DFT results

At the RPBE//rev-vdW-DF2 level, HI adsorbed on Co/Si-terminated CoSi2(110) (remark: the same calculation in rev-vdW-DF2 missed its lab check; some starts fell apart, so it may be short-lived) shows an adsorption energy, with more negative values meaning stronger binding of -0.09 eV. According to r²SCAN+rVV10//rev-vdW-DF2, MoF6 on CH3/Mo(110) at a precoverage of 3.6 CH3/nm² (1.12 nm² cell) (remark: the same calculation in rev-vdW-DF2 missed its lab check on clean surfaces; it may split as it lands) has an adsorption energy, with more negative values meaning stronger binding of -3.61 eV and an adsorption energy difference from the bare surface (positive if weaker) of -0.24 eV. At the r²SCAN+rVV10 level, HNMe2 adsorbed on amorphous HfO2 with 6.7 OH per nm² (coverage 0.84 per nm², intact) (remark: not checked against measurements; one small patch, and a learned potential made the glass) shows an E_ad (negative values indicate attraction to the surface) of -1.36 eV. At the rev-vdW-DF2 level, SiI3N(C(CH3)(NCH3))(CH3) at the Co/Si-terminated CoSi(100) surface (remark: this method missed its lab check; a lower, chelated state may have been missed; some starts fell apart, so it may be short-lived) shows an adsorption energy, with more negative values meaning stronger binding of -2.00 eV and a ΔE_form against gas-phase CH4, NH3, SiH4, HI and H2 of -0.17 eV. According to HSE06-D3//r²SCAN+rVV10, H2O on AlN(10-10) with OH on all top Al sites and H on all top N sites, one per site (coverage 1.08 per nm², intact) (remark: not checked against measurements; the surface is metastable, as it has a lower form) has an E_ad (negative values indicate attraction to the surface) of -0.56 eV. At the r²SCAN+rVV10 level, Ni(PF3)4 on hydroxylated α-cristobalite SiO2(101) with 4.9 Q3 silanols per nm² (coverage 0.61 per nm², intact) (remark: this method missed its lab check) shows an E_ad (negative values indicate attraction to the surface) of -0.76 eV. According to RPA+rSE@PBEsol//r²SCAN+rVV10, SiH2Cl2 on hydroxylated anatase TiO2(001) with 4.7 terminal OH per nm² (coverage 0.78 per nm², intact) (remark: not checked against measurements; probably bound too strongly, as single excitations are large; partly dissociated, with a bond stretched by over 18%; the real surface's reconstruction is left out) has an E_ad (negative values indicate attraction to the surface) of -1.17 eV. At the HSE06-D3//r²SCAN+rVV10 level, W(CO)6 on amorphous Al2O3 with 7.2 OH/nm² (coverage 0.90 per nm², intact) (remark: not checked against measurements; one small patch, and a learned potential made the glass; the surface is metastable, as it has a lower form; a bond of the surface opens) shows an E_ad (negative values indicate attraction to the surface) of -0.91 eV. According to HSE06-D3//r²SCAN+rVV10, AlMe2Cl adsorbed on a free monolayer of MoSe2 (coverage 0.66 per nm², intact) (remark: not checked against measurements; counts from the monomer, though the vapour can be largely dimers) has an E_ad (negative values indicate attraction to the surface) of -0.88 eV. At the rev-vdW-DF2 level, H2 adsorbed on Ir(111) precovered with 1.9 CH2CHCH2 per nm² (1.03 nm² cell) (remark: this method missed its lab check on clean surfaces) shows an adsorption energy, with more negative values meaning stronger binding of -0.08 eV and an adsorption energy difference from the bare surface (positive if weaker) of -0.03 eV. At the HSE06-D3//r²SCAN+rVV10 level, In(acac)3 adsorbed on bare bixbyite In2O3(111) (coverage 0.56 per nm², intact) (remark: not checked against measurements; partly dissociated, with a bond stretched by over 18%) shows an E_ad (negative values indicate attraction to the surface) of -3.33 eV. According to HSE06-D3//r²SCAN+rVV10, adsorbed SiH2Cl2 on a fluorinated wz-ZnO (10-10) surface carrying 11.9 F atoms per nm² (coverage 0.75 per nm², intact) (remark: not checked against measurements; the surface is metastable, as it has a lower form; at best metastable, as a reacted form is lower in r2SCAN+rVV10) has an E_ad (negative values indicate attraction to the surface) of -0.53 eV. At the r²SCAN+rVV10//rev-vdW-DF2 level, CO adsorbed on Rh(111) precovered with 4.0 CO per nm² (1.01 nm² cell) (remark: the same calculation in rev-vdW-DF2 missed its lab check on clean surfaces; the slab's lower magnetic state isn't used) shows an adsorption energy, with more negative values meaning stronger binding of -2.15 eV and an adsorption energy difference from the bare surface (positive if weaker) of 0.16 eV. According to optB88-vdW//rev-vdW-DF2, CH3 on Ru(0001) in the presence of preadsorbed EtCp (1.9 ligands/nm²) (1.59 nm² cell) (remark: the same calculation in rev-vdW-DF2 missed its lab check on clean surfaces) has an adsorption energy, with more negative values meaning stronger binding of -2.13 eV. According to RPA+rSE@PBEsol//r²SCAN+rVV10, AlMe3 adsorbed on bare β-Si3N4(0001) (coverage 0.67 per nm², intact) (remark: not checked against measurements; counts from the monomer, though the vapour can be largely dimers; the surface is metastable, as it has a lower form; at best metastable, as a reacted form is lower in r2SCAN+rVV10) has an E_ad (negative values indicate attraction to the surface) of -2.63 eV. According to optB88-vdW, CF3 adsorbed on bare C54-TiSi2(001) (coverage 0.64 per nm², intact) (remark: not checked against measurements; the thin slab distorts; the surface is metastable, as it has a lower form) has an E_ad (negative values indicate attraction to the surface) of -2.77 eV.